r²SCAN run on Pt at the Σ5 (210)[001] symmetric tilt grain boundary in bcc Mo, most stable site, one solute atom per 0.89 nm² finished: nearest Mo neighbor distance of the Pt solute = 2.57 Å, Bader charge on the Pt solute atom = -1.38 e, atomic volume of the Pt solute (Voronoi) = 15.5 Å3